Simulation summary

Mo2Se3Te in P3m1, trigonal was studied in PET-OMAD-S+D3(BJ) (machine-learned potential), where its atomic volume equals 19.6 Å³/atom.